Computed values

formula, space group, system, functional, remark, result
beta-ZrF4 (100), -, "ligand transfer F* + AlCl(CH3)2 → CH3* + AlFCl(CH3), which hands CH3 to a top Zr atom (originally bonded to 6 F; already with 1 CH3 in place of as many F), 1.54 nm² cell", HSE06-D3(BJ)//r²SCAN+rVV10, not checked against measurements; the product has a lower form, ΔE_r from isolated reactants to desorbed products 0.93 eV; product desorption energy 1.55 eV
bare (10-10) face of beta-Si3N4, -, "C atom (in C2H5; bonded to 2 H and C, and to Si of the surface) of reacted ZnEt2 (split into C2H5Zn (on N) and C2H5 (on Si)), coverage 0.76 per nm²", PBEsol ΔSCF on r²SCAN+rVV10 geometries, "its lab check passed, but had no case like this; other products may be lower", "C 1s BE (vs. E_vac of the adsorbate-free surface, one-point calibration to experiment) 289.97 eV"
amorphous In-Ga-Zn-O (In:Ga:Zn = 2:1:3), -, "mean spectrum of 8 random O atoms, defect-free, quenched sample 4, 1 eV broadening, energy scale calibrated to ZnO's measured peak", LAK with a full core hole on r²SCAN geometries, such values missed their lab check; a learned potential made the glass, "X-ray absorption onset E_onset at the O K edge (0.25 Mb criterion) 531.59 eV; O K-edge XAS intensity-weighted average energy (IWAE, 528–548 eV) 538.33 eV; 1st peak energy in O K-XANES (of 2 peaks) 533.2 eV; O K-edge NEXAFS peak energy (2nd peak out of 2) 537.3 eV"
dissociation of adsorbed Rh(CO)2 into adsorbed Rh(CO) and CO on the Al/Rh-terminated RhAl(110) surface bearing 5.9 Al(CH3) per nm², -, 1.01 nm² cell, r²SCAN+rVV10//rev-vdW-DF2, "this method puts whole depositions too far uphill; the layer rearranges into a higher form than its reference, and a lower one may exist", reaction energy with each species adsorbed separately -0.75 eV
"vacancy-compensated Be-doped Hf0.5Zr0.5O2 (monoclinic, P21/c) with 3.12% Be on cation sites and 1.56% vacancies on O sites", -, "clamped to the polar phase's (001) plane at 0% biaxial strain, in its own lowest orientation, one quasi-random Zr16Hf15BeO63 cell", r²SCAN+rVV10, not checked against measurements, relative energy with respect to the ferroelectric Pca2_1 film -36.2 meV per formula unit
bare W(110), -, "band of the W-O stretch of O bonded to C and W (mixed with the symmetric W-C stretch of C bonded to Mo, O and three W; 2 modes per cell) at the reacting site after the step Mo(CO)6 → Mo(CO)5* + CO*, 1.1 nm² cell", r²SCAN+rVV10, such values missed their lab check in r2SCAN+rVV10; the product may have lower forms, lowest harmonic normal-mode frequency within the band 344 cm⁻¹; position of the band's highest-lying mode in the harmonic approximation 372 cm⁻¹
Zn at the Cu(001)/TiN(001) coincidence interface, -, "one solute atom per 0.83 nm², matched at 13:9 surface cells, rotated by 33.7°, TiN strained by 1.5% and 1.5%", DFT (r2SCAN), "not checked against measurements; an idealized interface, with no sites tried inside the TiN", "surface segregation energy, substitutional solute in bulk Cu to the Cu fracture surface, negative if bound -0.42 eV"
interstitial H in a non-crystalline In-Ga-Zn mixed oxide (In:Ga:Zn = 5:1:6 by moles of metal), -, 162-atom sample no. 1, HSE06 (relaxed in HSE06) + transition-state theory with r²SCAN prefactors, "a learned potential made the glass; the activation energy is too high, to judge by measurements", "log10 of the pre-exponential factor of the diffusion coefficient in cm²/s, q = +1, from 100 to 400 °C -0.9"
HfZrO4, Pc, "Al on Zr's site next to W on Hf's site, polar orthorhombic phase, Hf and Zr in alternate (001) planes, charge +1, atom: W with 7 O at 1.85 to 2.24 Å, part of the defect", PBEsol ΔSCF on r²SCAN geometries, "such values missed their lab check, which had only other elements", W 4f XPS chemical shift vs. W on the Hf site (q = +2) -0.29 eV
"HBr adsorbed on bare Si(111), with adatoms and rest atoms (2×2)", -, "coverage 0.65 per nm², reacted: split into Br (on Si) and H (on Si), 1 Br-H bond opened", r²SCAN+rVV10, this method missed its lab check; other products may be lower, energy change on reactive adsorption of the gas-phase molecule (negative if exothermic) -2.72 eV
"initially bare diamond(100), with symmetric dimers (2×1), after adsorbing 11.9 HF per nm²", -, 1.01 nm² cell, HSE06//r²SCAN+rVV10, r2SCAN+rVV10 missed its lab check on level shifts; r2SCAN+rVV10's magnetism here may be an artefact, "valence band edge of the top half of the slab, referenced to the vacuum level -7.79 eV"
reaction H2* + Cl* → HCl* + H* on Ru/Si-terminated CsCl-type RuSi(110) precovered with 8.2 Cl per nm², -, 0.97 nm² cell, r²SCAN+rVV10//rev-vdW-DF2, "not checked against measurements; the layer rearranges into a higher form than its reference, and a lower one may exist; the surface itself rearranges; the layer rearranges into a lower form than its reference; the layer has a lower arrangement that the search missed; the search may have missed a lower arrangement of the layer", reaction energy with each species adsorbed separately -0.04 eV
the aqueous cleavage of the Si-O bond of Si(CH3)2-O in the ring Si(CH3)2O(SiH2O)2 (a cluster model of a low-k organosilicate) by HF with H3O⁺, -, "3 further explicit waters, etchant at 1 mol/L, its parts already together, direct path with no adduct", ωB97M-V/SMD//B3LYP-D4, this method missed its lab check, electronic part (gas phase) of the Gibbs activation barrier at 25 °C 43.5 kJ/mol; continuum solvation component of the Gibbs free energy barrier at 25 °C -22.3 kJ/mol; ZPE part of the Gibbs barrier (25 °C) 8.9 kJ/mol; thermal enthalpy contribution to ΔG‡ at 25 °C 0.9 kJ/mol; entropic barrier −TΔS‡ at 25 °C 52.9 kJ/mol
Ti(CH3)Cl3* + Si* → Ti(CH3)Cl2* + SiCl* on the Si/Ti-terminated Ti5Si3(0001) surface, -, -, rev-vdW-DF2, this method puts whole depositions too far uphill; the program warned about an electronic state, reaction energy with each species adsorbed separately -0.44 eV
3C-SiC, -, "beryllium-for-silicon substitution, 3C polytype, charge -1, spin 1/2, about C3v symmetry, nucleus: Si with 4 C at 1.86 to 1.90 Å, 4.87 Å from the atom with the most spin, mean of 3 alike", DD-PBE0 on HSE06 geometries, -, net spin within the atom's Voronoi cell 0.008 electrons
a-Ga2O3, -, "O atom (bonded to 3 Ga; 2.28 Å from the defect) at interstitial H (charge -1; as a hydroxyl; nearest metals Ga at 2.3 Å, Ga at 2.3 Å, Ga at 2.4 Å, Ga at 2.5 Å and Ga at 2.9 Å)", LAK on r²SCAN geometries, such values missed their lab check; a learned potential made the glass; metals trap two of the electrons; includes a lasting rearrangement of the glass, ¹⁷O C_Q 6.15 MHz
C-type Y2O3, -, "bismuth-for-yttrium substitution, on the Y site with 6 O neighbours at a mean 2.28 Å, net spin 1 μB at charge -1 and 0 μB at charge -2, in a metastable form at charge -1", HISS, "one charge is never the lowest (negative U); such barriers missed their lab check, and real ones can be far lower", "classical activation energy for electron capture at charge -1, from the CC diagram 0.00 eV; Marcus electron-capture barrier, q = -1 0.01 eV"
interstitial H near the interface of HfSiO4 on Si(001), -, "0.1 Å into the Si from interface 1, the upper (001) face of Si against HfSiO4, bonded to 1 O at charge +1, bonded to 1 Si at charge -1", DFT (r2SCAN), one site in one model; includes a wider rearrangement of the stack; its rebonding leaves an atom further out short of a bond; not converged with the cell's size; its depth differs with its charge; the same calculation in HSE06 missed its lab check, effective correlation energy U_eff at charge state 0 -1.43 eV
TiCl4 adsorbed on Al-terminated Al3Ti(110) precovered with 7.1 CH3 per nm², -, 1.4 nm² cell, RPBE//rev-vdW-DF2, the same calculation in rev-vdW-DF2 missed its lab check on clean surfaces; the layer has a lower arrangement that the search missed; the layer is metastable, E_ad (negative = bound) 0.15 eV
"HfO2:La (Pca2₁, 6.25% cation-site substitution, 1.56% of O sites vacant for charge balance)", -, "clamped to the polar phase's (001) plane at -1% biaxial strain, in its own lowest orientation, one quasi-random Hf30La2O63 cell", DFT (r2SCAN), not checked against measurements, short lattice constant of the pseudocubic cell 5.006 angstrom; b_pc (a_pc ≤ b_pc ≤ c_pc) 5.139 angstrom; maximum pseudocubic lattice parameter 5.228 angstrom
a Ge dangling bond (backed by two Ge and one O) with Al in place of the Ge near the interface of GeO2 on Ge(001), -, 0.8 Å into the Ge from interface 1, HISS, one site in one model; one charge is only metastable; the defect moves or rebonds away from this site; a nearby site is lower; a lower state of another sort isn't counted; the same calculation in HSE06 missed its lab check, thermodynamic transition level ε(0/-1) relative to the Ge valence band maximum -0.02 eV
BAs, No. 216, "under a constant hydrostatic tension of 2 GPa, in tension along [100], other stresses relaxed, stress and strain counted from the hydrostatic state", DFT (r2SCAN), -, interatomic distance of the most elongated B-As neighbor pair at 27.5% strain in tension 2.283 angstrom; interatomic distance of the most elongated B-As neighbor pair at 30% strain in tension 2.304 angstrom; interatomic distance of the most elongated B-As neighbor pair at 32.5% strain in tension 2.326 angstrom; interatomic distance of the most elongated B-As neighbor pair at 35% strain in tension 2.347 angstrom; interatomic distance of the most elongated B-As neighbor pair at 37.5% strain in tension 2.367 angstrom
Ir(111) (clean), -, "band of the rock of CH3 bonded to Pt (mixed with the bend of CH bonded to two C and Pt; 5 modes per cell) at the reacting site after the step Pt(MeCp)Me3 → Pt(MeCp)Me2* + Me*, 1.0 nm² cell", rev-vdW-DF2, "such values missed their lab check in r2SCAN+rVV10; other bonds also changed, which the equation doesn't show; the product may have lower forms", harmonic vibrational frequency (intensity-weighted average) 787 cm⁻¹
h-BN, P63/mmc, "O on N's site next to a vacancy of B, at the measured lattice, charge -1, spin 1/2, about C2v symmetry, nucleus: B with 3 N at 1.40 to 1.49 Å, 1.4 Å from the atom with the most spin, mean of 2 alike", r²SCAN on HSE06 geometries, -, boron-11 quadrupole coupling constant (QCC) 3.44 MHz; net spin within the atom's Voronoi cell 0.010 electrons